DFT results

Crystal & Symmetry & Case & Theory & Remark & Result \\
\hline
cubic NiP$_{2}$ & Pa$\bar{3}$, #205 & electron carriers & r2SCAN + SOC & The undoped crystal's own electrons and holes change the coefficient by 10 μV/K or more up to 10²⁰ per cm³ at 300 K, up to 10²¹ at 600 K and up to 10²¹ at 900 K, and the second set's often at heavier doping and lower temperature too. Those values, of which some even have their sign reversed, hang on the overlap, and on giving electrons and holes the same relaxation time. r2SCAN can close a real gap. HSE06 gives these bands no gap & max. power factor/τ (T = 300 K) 10 ×10¹⁰ W/(m K² s); max. power factor/τ (T = 600 K) 27 ×10¹⁰ W/(m K² s); max. power factor/τ (T = 900 K) 25 ×10¹⁰ W/(m K² s) \\
monoclinic YIn$_{3}$S$_{6}$ & P2$_{1}$/m, #11 & at 600 K & DFT-r2SCAN & - & a-axis lattice thermal conductivity of a single 100 nm grain 0.84 W/(m K); intragranular κ$_{lat}$ along the b axis (grain size 100 nm) 1.1 W/(m K); κ$_{L}$ along c in a single 100 nm grain 0.58 W/(m K) \\
tetragonal AgTaO$_{3}$ & P4/mbm, #127 & - & DFT-HSE06 & - & ion-clamped dielectric constant 5.36; n 2.32; double refraction 0.016; below-bandgap Fresnel reflectance 0.157; electronic dipole polarizability 8.59 Å³ per formula unit \\
hexagonal BaGeTeO$_{6}$ & P$\bar{6}$c2, #188 & at 300 K & DFT-r2SCAN & - & 50% quantile of the κ$_{L}$-weighted phonon frequency distribution for a 100 nm grain size 86 cm^-1; 90% quantile of the κ$_{L}$-weighted phonon frequency distribution for a 100 nm grain size 297 cm^-1 \\